Computed values

compound & symmetry & system & functional & remark & result \\
\hline
Ge(100) slab with HBr uptake of 1.6 molecules per square nanometre, built from the bare p(2×2) surface with buckled dimers & - & surface unit cell of 1.28 nm² & r2SCAN+rVV10 & - & number of broken back bonds per cell 0.0 \\
two-atom system of uncharged Cu and Sr in free space & - & energies in the center-of-mass system, collision at zero impact parameter, lowest state found & scalar-relativistic PBE0 & not checked against measurements & classical turning point at 1 eV 2.006 Å; classical turning point at 3 eV 1.825 Å; classical turning point at 10 eV 1.555 Å; classical turning point at 30 eV 1.299 Å; classical turning point at 100 eV 1.028 Å; classical turning point at 300 eV 0.807 Å \\
CH3N(CH)CH2CH2N(CH2)CH3 adsorbate on the Al/Co-terminated CoAl(110) facet & - & - & r2SCAN+rVV10//rev-vdW-DF2 & the same calculation in rev-vdW-DF2 missed its lab check; some starts fell apart, so it may be short-lived; the slab's lower magnetic state isn't used & formation energy (gas-phase references: CH4, NH3, H2) 5.98 eV \\
hydroxylated monoclinic HfO2(-111) surface (2.3 terminal OH/nm², 2.3 bridging OH/nm²) & - & Br atom (in Br2Hf; bonded to Hf) of the adsorbed product of the step O-H* + O-HfBr3* → (O)2HfBr2* + HBr (earlier: HfBr4 binds at O-H and loses Br as HBr), adsorbate coverage of 0.76 per nm² & PBEsol ΔSCF on r2SCAN+rVV10 geometries & not checked against measurements; the product may have lower forms & Br 3d5/2 XPS chemical shift referenced to the Br atom bonded to Hf in the free HfBr4 molecule -2.28 eV \\
gas-phase reaction MoH2Cp2 + C6H5OH → MoH(OC6H5)Cp2 + H2 & - & second reactant: a molecular model of a phenolic hydroxyl; surface modeled: an oxidised carbon mask, or a resist & ωB97X-D3(BJ) & - & change in entropy from reactants to products at 298 K and 1 bar -57.8 J/(mol K); ΔZPVE from reactants to products -18.2 kJ mol⁻¹ \\
PSG with a cation fraction P/(P + Si) of 1/9 (model Si32P4O74) & - & one triplet O2 molecule, at one cell's bottleneck, in a ring of 9 Si, 1 P and 10 O atoms, centred 2.18 Å from the nearest atom of the undisturbed glass, closest contact O to O 2.55 Å, at the transition state & r2SCAN+rVV10 & the glass is a bond-switching model; the search can miss sites where the gas takes an electron or reacts & Bader charge q_mol of the molecule -0.05 e; proportion of the isolated molecule's spin that remains localised on it 0.98; bond length of the molecule 1.225 Å; max. atomic displ. (host atoms) 0.48 Å; strain energy E_strain of the host glass 0.29 eV \\
a-InGaZnO4 (cooling rate 3 K/ps) & - & O atom (bonded to 1 In, 1 Ga and 1 Zn; 2.56 Å from the defect) at an O vacancy holding one H (charge -1; as H on metal; the missing O was bonded to 2 In, 1 Ga and 1 Zn; nearest metals Zn at 1.7 Å, Ga at 1.7 Å, In at 2.0 Å, In at 2.3 Å and Zn at 3.2 Å) & DFT-r2SCAN & not checked against measurements; a learned potential made the glass; it may ionize in a larger cell; metals trap two of the electrons, and in HSE06 such forms are almost never as stable as charge +1; without the cell's charged background, about 0.2 eV higher per unit of positive charge; with the core hole its sign may differ & initial-state O 1s core-level binding energy shift relative to the O average in the defect-free film -0.49 eV; initial-state oxygen 1s core-electron binding energy minus that of the same atom without the defect -0.27 eV \\
reaction Mo(C6H6)(CO)3* → Mo(cyclo[CCHCHCHCHCH])(CO)3* + H* on Mo(110) precovered with 11.4 O per nm² & - & 1.75 nm² surface supercell & RPBE//rev-vdW-DF2 & this method puts whole depositions too far uphill; the layer rearranges into a higher form than its reference, and a lower one may exist; the layer has a lower arrangement that the search missed & reaction energy with each species adsorbed separately -0.02 eV \\
gas-phase reaction PH2(OEt) → PH3 + MeCHO & - & - & ωB97M(2)//PBE0-D3(BJ) & not checked against measurements & H_TS − H_reactants at 298 K, single step 326.2 kJ mol⁻¹ \\
TaB2 & P6/mmm, No. 191 & point defect Al(i) & optB86b-vdW on r2SCAN geometries & not checked against measurements; it pushes an atom of B off its site & solution energy of Al relative to bulk Al 7.92 eV \\
RhSi & Pnma, No. 62 & off-center O_Si & RPBE & not checked against measurements & relative formation energy of O (most stable site = 0) under extreme Rh-rich conditions, at which a native defect forms at no energy cost 0.00 eV; relative formation energy of O (most stable site = 0) under extreme Si-rich conditions, at which a native defect forms at no energy cost 3.78 eV; formation energy above that of the most favorable O site, for chemical potentials at the middle of their allowed range 0.94 eV \\
extra Ru atom in OSG (SiCOH) in which one quarter of the bridges are CH2 & - & mean over the most stable site of each cell & PBEsol on r2SCAN geometries & not checked against measurements; the glass is a bond-switching model & ε(2+/+) − E_v 0.23 eV \\
single-atom Ti adsorbate on the S face of unsupported Janus 2H WSSe monolayer & - & - & r2SCAN+rVV10 + SOC & such values missed their lab check & ε(2+/+) − E_v -0.18 eV; E_c − ε(2+/+) 1.76 eV; ε(+2/+1) vs. vacuum -5.60 eV; ε(+/0) − E_v 0.43 eV; E_c − ε(+/0) 1.15 eV; ε(+1/0) vs. vacuum -4.99 eV \\
amorphous oxide with a metal composition of In:Ga:Zn = 1:1:2 & - & O atom (bonded to 1 In and 3 Zn; 2.62 Å from the defect) at an O vacancy (charge 0; the missing O was bonded to 2 In and 2 Zn; nearest metals Zn at 1.7 Å, In at 1.8 Å, In at 2.5 Å, Zn at 2.6 Å and Zn at 3.5 Å) & DFT-r2SCAN & not checked against measurements; a learned potential made the glass; with the core hole its sign may differ & initial-state O 1s core-level binding energy shift relative to the O average in the defect-free film 0.61 eV; initial-state oxygen 1s core-electron binding energy minus that of the same atom without the defect 0.16 eV \\
amorphous SiO2 surface bearing 4.1 OH groups per nm² & - & reaction [C2H2N3]* + HfCp(NMe2)3 → NMe2* + [C2H2N3]Hf(C5H5)(NMe2)2 (HfCp(NMe2)3 = (cyclopentadienyl)tris(dimethylamido)hafnium) at a full inhibitor layer of 1,2,4-triazole (bound by triazole + OH* → C2H2N3* + H2O; 3.4 per nm²), 1.45 nm² surface unit cell & r2SCAN+rVV10 & not checked against measurements; one patch of a glass that a learned potential made; the by-product is still bonded; the slab has a lower form & reaction energy from separated reactants to an intermediate with the byproduct still bound -1.10 eV \\
single-layer MoS2 with 2.9 adsorbed Cl atoms per nm² & - & reaction 1/2 Cl2(g) → Cl(surface), surface unit cell of 1.40 nm² & RPBE//r2SCAN+rVV10 & not checked against measurements; a rebuilt layer, which a real surface needn't reach; this coverage is unstable against its neighbours, or a lower structure was missed & mean energy change of the reaction on going from zero to this coverage 0.76 eV \\
β-Si3N4 & P63/m & P on N's site, charge +2, C3 symmetry & RPBE at r2SCAN's lattice & - & P-N bond distance at the defect site 1.859 Å \\
the second transition state in the aqueous cleavage of the Y-O bond of YF2(H2O)-OY(OH)2(H2O) (a cluster model of Y2O3) by F⁻ & - & 3 further explicit waters, etchant at 1 mol/L, a path on which the metal first binds the new group; at this point: 2 H transfers & ωB97M-V/SMD//B3LYP-D4 & - & Y-O Wiberg bond order (bond to the leaving group) 0.27; IAO atomic charge at the Y centre 1.48 e; IAO atomic charge on the departing O atom -0.76 e \\
short-circuited ZrN(111)/Al0.67Sc0.33N(0001)/ZrN(111) capacitor with a wurtzite film and Zr-terminated electrodes & - & single-domain film of 8 cation layers, zigzag-chain ordering of the minority cation, abrupt interfaces, rocksalt ZrN coherently strained to the film & RPBE on r2SCAN+rVV10 geometries & the same calculation in r2SCAN+rVV10 missed its lab check; a band edge may be pinned at the Fermi level; includes any change in the interface's bonding & change in electron Schottky barrier height on polarization reversal (P away from minus toward the electrode) 0.41 eV \\
gas-phase silylation Al(CH3CH(CH3)O)(CH3)2 + Si2H6 → Al(CH3CH(CH3)O)(SiH3)(CH3) + SiH3CH3 & - & - & PBE0-D3(BJ)//ωB97X-D3(BJ) & not checked against measurements & enthalpy of activation at 298 K (singlet pathway, from separated reactants) 121.0 kJ mol⁻¹ \\
the reaction Ti(N(CH3)2)2* + H* → Ti(N(CH3)2)* + HN(CH3)2* on Si-terminated C49-TiSi2(021) (axes a < c < b) & - & - & RPBE//rev-vdW-DF2 & this method puts whole depositions too far uphill & reaction energy with each species adsorbed separately -0.27 eV \\
a-SiC:H with 42 at.% H (modeled as Si40C44H60) & - & reaction Si-Si + HCl → Si-Cl + H-Si of one molecule with one Si-Si bond, lowest value found among bonds of this type & r2SCAN on r2SCAN+rVV10 geometries & barely checked against measurements; the glass is a bond-switching model; probably about 0.2 eV too low, to judge by coupled cluster on molecules & transition state energy E_TS (referenced to the free gas and pristine glass) 0.56 eV \\
bare NiSi(010), in the setting Pnma, whose b is the shortest axis & - & O atom (bonded to H and C, and to Si of the surface) of intact adsorbed iPrOH, coverage 0.89 per nm² & r2SCAN ΔSCF on r2SCAN+rVV10 geometries & not checked against measurements; the thin slab distorts; the surface is metastable, as it has a lower form & core-level O 1s binding-energy shift (relative to O bonded to H and C in gaseous iPrOH, after adding the adsorbate-free surface's work function) 0.05 eV; initial-state part of the O 1s shift (relative to O bonded to H and C in gaseous iPrOH, after adding the adsorbate-free surface's work function) 3.42 eV; final-state (screening) part of the O 1s shift (relative to O bonded to H and C in gaseous iPrOH, after adding the adsorbate-free surface's work function) -3.37 eV \\
the reaction CH* → C* + H* on Mo/N-terminated β-Mo2N(001) & - & - & r2SCAN+rVV10//rev-vdW-DF2 & not checked against measurements & reaction energy with each species adsorbed separately -0.20 eV \\
60°-aligned MoS2 (bottom)/WS2 (top) heterobilayer with stacking order AbA-CbC & - & registry given bottom first, anions in caps, strained to a shared lattice constant a & optB86b-vdW & not checked against measurements & VB edge position relative to E_vac on the upper side -5.616 eV; CBM energy referenced to the top-surface vacuum level -4.341 eV \\
the gas-phase dissociation GeClI2⁻ → GeI2 + Cl⁻ & - & - & ωB97M-V//ωB97X-D3(BJ) & not checked against measurements & dissociation energy D_0 2.45 eV \\
amorphous oxide with a metal composition of In:Ga:Zn = 1:1:4 & - & Ga atom (bonded to 4 O; 3.57 Å from the defect) at an O vacancy holding one H (charge +1; as H on metal; the missing O was bonded to 1 In, 1 Ga and 2 Zn; nearest metals Ga at 1.9 Å, Zn at 2.0 Å, In at 2.5 Å, Zn at 2.6 Å and Zn at 3.3 Å) & DFT-r2SCAN & not checked against measurements; a learned potential made the glass; without the cell's charged background, about 0.2 eV higher per unit of positive charge; with the core hole its sign may differ & initial-state Ga 1s core-level binding energy shift relative to the Ga average in the defect-free film 0.55 eV; initial-state gallium 1s core-electron binding energy minus that of the same atom without the defect 0.07 eV \\
bare GaN(10-10) & - & etch step Cl2(g) → Cl (on 1 Ga and 1 N) + Cl (on 1 Ga) (Cl2 breaking its Cl-Cl bond), 0.99 nm² cell & r2SCAN+rVV10 & not checked against measurements; no saddle was found; the barrier from the intact adsorbed state is unknown & energy barrier from the start of the reaction path 0.00 eV \\
gas-phase dissociative ionization e⁻ + AlMe2(PH3) → AlMe(PH3)⁺ + CH3 + 2 e⁻ & - & - & B2GP-PLYP-D3(BJ)//ωB97X-D3(BJ) & not checked against measurements & 0 K thermochemical threshold energy 8.66 eV \\
HfSiO4 & I41/amd & vacancy of O next to a vacancy of Si, charge -3, spin 1/2, about Cs symmetry, nucleus: O with 1 Si at 1.62 Å and 2 Hf at 2.14 to 2.24 Å, 2.14 Å from the atom with the most spin & r2SCAN on HSE06 geometries & the sign means little, as η is near 1 & electric quadrupole interaction constant eQV_zz/h of O-17 -2.70 MHz \\
polar orthorhombic (Pca21) HfO2 with Y on 6.25% of the cation sites and compensating vacancies on 1.56% of the O sites & - & stress-free, one quasi-random Hf30Y2O63 cell, single domain, axis 1 the long one and 3 along the polarization as counted from fluorite & DFT-PBEsol & not checked against measurements & piezoelectric tensor element e33 -1.26 C/m²; piezoelectric tensor element e31 -1.31 C/m²; piezoelectric tensor element e32 -1.33 C/m²; piezoelectric tensor element e15 -0.19 C/m²; piezoelectric tensor element e24 0.65 C/m² \\
3C-SiC & - & point defect Te(C), BTE-RTA, T = 300 K, q = +2, n_def = 1e20 cm⁻³, carrier-phonon scattering not included & HSE06 (partly with r2SCAN force constants) + T-matrix and Boltzmann transport & the same calculation in r2SCAN missed its lab check on dopants that give free carriers; the defect's scattering is probably a little low; may not be converged in the phonon mesh & phonon frequency at 50% cumulative lattice thermal conductivity 2.6 THz; MFP below which phonons contribute 50% of the lattice thermal conductivity 660 nm \\